## Na2CdSe2 [Ibam]
r2SCAN+rVV10 results
V/N: 26 Å3/atom

## La5RhTe4 [C2/m]
r2SCAN+rVV10 results
shear modulus G: 26 GPa
Young's modulus E: 68 GPa